DFT (r2SCAN) run on Li2CdGeS2Te2 (space group Fmm2) finished: E_f = -0.77 eV atom⁻¹
DFT (r2SCAN) run on IrAuCu2 (space group R3m) finished: E_f = 0.15 eV atom⁻¹
mBEEF run on Nb4WC2N3 (space group P-6m2) finished: E_f = -0.80 eV atom⁻¹
hybrid DFT (HSE06) run on MgNbAl4 (space group F-43m) finished: E_f = -0.14 eV atom⁻¹
hybrid DFT (HSE06) run on CoNi7 (space group Fm-3m) (remark: doubtful) finished: E_f = -0.08 eV atom⁻¹
hybrid DFT (HSE06) run on Rb2KIrO6 (space group Fm-3m) finished: E_f = -0.77 eV atom⁻¹
WC run on LiBa2TiO6 (space group Fm-3m) (remark: doubtful: a missing or small moment may come from starting with too little spin, or none) finished: E_f = -2.21 eV atom⁻¹
PET-OMat-S (machine-learned potential) run on Cd6ZnS7 (space group R3m) finished: E_f = -0.66 eV atom⁻¹
rSCAN run on Ba2SrNa (space group Cmmm) (remark: doubtful: it includes the strain energy of another functional's geometry) finished: E_f = 0.01 eV atom⁻¹
SCAN+rVV10 run on BaSrBiTaO6 (space group Cm) finished: E_f = -2.81 eV atom⁻¹
hybrid DFT (HSE06) run on CuAlBr4 (cuprous aluminum tetrabromide) (space group I-4) (remark: doubtful: it includes the strain energy of another functional's geometry) finished: E_f = -1.09 eV atom⁻¹
r2SCAN+D3(BJ) run on Ga6P2AsSb3 (space group P3m1) (remark: doubtful: it includes the strain energy of another functional's geometry) finished: E_f = -0.28 eV atom⁻¹
hybrid DFT (HSE06) run on MnCo2Sn4 (space group R-3m) finished: E_f = 0.52 eV atom⁻¹
BEEF-vdW run on Mg3Sc4Ru (space group P4/mmm) finished: E_f = -0.21 eV atom⁻¹
DFT-LDA run on Cu2Ag2In (space group Cm) (remark: doubtful: it includes the strain energy of another functional's geometry) finished: E_f = 0.04 eV atom⁻¹
r2SCAN+SOC run on Pb3Si4Ge7 (space group R3m) (remark: doubtful: it includes the strain energy of another functional's geometry) finished: E_f = 0.21 eV atom⁻¹
DFT (PBEsol) run on La4CuGa (space group P4/mmm) finished: E_f = -0.19 eV atom⁻¹
DFT (r2SCAN) run on Ga2Al3N3As2 (space group Imm2) finished: E_f = -0.61 eV atom⁻¹
DFT (r2SCAN) run on Mn3Pb (space group Fm-3m) (remark: not the ground state) finished: E_f = 0.28 eV atom⁻¹
hybrid DFT (HSE06) run on CaAuAs (space group P-62m) (remark: doubtful: it includes the strain energy of another functional's geometry) finished: E_f = -0.89 eV atom⁻¹
hybrid DFT (HSE06) run on ordered ZrIn0.5Al0.5 (space group P4/mmm) finished: E_f = -0.48 eV atom⁻¹
DFT (PBEsol) run on Mo2Ru (space group I4/mmm) finished: E_f = 0.23 eV atom⁻¹
PET-OMAD-S (machine-learned potential) run on Y2ZnAl (space group Fm-3m) finished: E_f = -0.40 eV atom⁻¹
optB88-vdW run on La2In2O2Se3S (space group Pmc21) (remark: doubtful: it includes the strain energy of another functional's geometry) finished: E_f = -1.84 eV atom⁻¹